Calculated properties

Pt2Si (P31m), Nb_Pt defect (4-fold site), substitution level 1/18; WC; D(E) averaged from about 0.4 eV below to about 0.4 eV above EF 0.327 states/eV per atom
CoInAgCu2 (Cmcm); PBEsol+SOC; D(E) averaged from about 0.4 eV below to about 0.4 eV above EF 0.709 states/eV per atom; largest atomic spin magnetic moment 1.541 μB; maximum absolute site-resolved orbital moment m_orb 0.090 μB
TiRh3 (Pm-3m), Mn_Ti defect, substitution level 1/8; HSE06; D(E) averaged from about 0.4 eV below to about 0.4 eV above EF 0.602 states/eV per atom; spin polarization P close to the Fermi level 3.91 %; total magnetic moment per cell 3.311 μB; largest atomic spin magnetic moment 4.302 μB
Y8As3Te4S (R-3m); HSE06; D(E) averaged from about 0.4 eV below to about 0.4 eV above EF 0.310 states/eV per atom; isotropic shear modulus μ (Hill approximation) 46.69 GPa; Hill-averaged Young's modulus 115.6 GPa; elastic stiffness coefficient c11 134.2 GPa; elastic stiffness coefficient c12 35.19 GPa; elastic stiffness coefficient c13 50.94 GPa